Calculated properties

Ta2N [P-3m1]
functional: DFT (r2SCAN)
V/N: 13.3 Å³/atom

orthorhombic Ca2Cu2O5 [Cmcm]
functional: DFT (r2SCAN)
theoretical density: 4.60 g cm⁻³
formation energy ΔEcp relative to the most competing phases: 105 meV atom⁻¹
cohesive energy (E_coh): 4.69 eV per atom
D(EF): 0.20 per eV per atom

trigonal HfNb3C2Te4 [P-3m1]
functional: DFT (PBE)
net magnetization: 0.00 μ_B/atom

hexagonal GdYbTh2Si8 [P6/mmm]
functional: DFT (r2SCAN)
heat of formation: -0.58 eV per atom

monoclinic ScCr2F7 [C2/m]
functional: r²SCAN+U
maximum atomic magnetic moment μ_max: 2.91 μB
saturation magnetisation μ_0M_s: 0.00 T
energy advantage of parallel spin alignment over the best alternative arrangement: -133 meV per magnetic atom

cubic CoNi4In [F-43m]
functional: DFT (r2SCAN)
maximum atomic magnetic moment μ_max: 1.85 μB
saturation magnetisation μ_0M_s: 0.51 T
spin polarization ratio at the Fermi energy (absolute value): 52 %
energy advantage of parallel spin alignment over the best alternative arrangement: 46 meV per magnetic atom

cubic sodium bismuthate [Fd-3m]
functional: hybrid DFT (HSE06)
calculated smallest direct gap: 1.32 eV

hexagonal RhIn [P6/mmm]
functional: DFT (r2SCAN)
theoretical density: 9.22 g cm⁻³
formation energy ΔEcp relative to the most competing phases: 133 meV atom⁻¹
cohesive energy (E_coh): 4.30 eV per atom
D(EF): 0.39 per eV per atom

brownmillerite-type Sr2Fe2O5 [Ima2]
functional: r²SCAN+U
theoretical density: 4.98 g cm⁻³
formation energy ΔEcp relative to the most competing phases: -22 meV atom⁻¹

Co3Be2Si [Fd-3m]
functional: DFT (r2SCAN)
heat of formation: -0.04 eV per atom

Ag2FeO4 [Fddd]
functional: r²SCAN+U
calculated band gap: 0.00 eV

MgNiMnF6 [P42nm]
functional: r²SCAN+U
theoretical density: 3.97 g cm⁻³

rhombohedral Fe9Ge3O16 [R3m]
functional: DFT (r2SCAN)
theoretical density: 5.55 g cm⁻³
cohesive energy (E_coh): 5.12 eV per atom
D(EF): 0.408 per eV per atom

tetragonal lithium strontium orthosilicate [I-42m]
functional: DFT (r2SCAN)
bulk modulus K: 99 GPa

monoclinic Na2CoGeO4 [Pc]
functional: r²SCAN+U
calculated band gap: 2.33 eV

triclinic Ba3Y2Fe3O12 [P1]
functional: r²SCAN+U
V/N: 14.0 Å³/atom

rhombohedral RbInH [R-3m]
functional: DFT (r2SCAN)
V/N: 28.8 Å³/atom

tetragonal LaZrGe [I4/mmm], NM calculation
functional: DFT (r2SCAN)
rigidity modulus: 12 GPa
elastic modulus (E): 33 GPa

fluorite-type lanthanum dihydride
functional: DFT (r2SCAN)
rigidity modulus: 36.9 GPa
elastic modulus (E): 93 GPa

monoclinic Zr2NiAs [P21/m]
functional: DFT (r2SCAN)
heat of formation: -0.93 eV per atom

spinel CdAl2O4 [Fd-3m]
functional: hybrid DFT (HSE06)
calculated band gap: 4.48 eV

La3Fe2Ni13 [Cmmm]
functional: DFT (r2SCAN)
net magnetization: 0.57 μ_B/atom

triclinic Rb2Li2GeO4 [P-1]
functional: DFT (r2SCAN)
net magnetization: 0.00 μ_B/atom

BiNp2O2 [I4/mmm]
functional: DFT (PBE)
maximum atomic magnetic moment μ_max: 3.14 μB
saturation magnetisation μ_0M_s: 0.00 T
spin polarization ratio at the Fermi energy (absolute value): 0.0 %
energy advantage of parallel spin alignment over the best alternative arrangement: -19 meV per magnetic atom